DFT (r2SCAN) run on monoclinic Pt3Pd5W4 (C2, No. 5) finished: mean distance from the W site to its 12 nearest neighbours = 2.767 Å
DFT (r2SCAN) run on monoclinic Al4Cu2WNb (C2, No. 5) finished: mean distance from the W site to its 12 nearest neighbours = 2.743 Å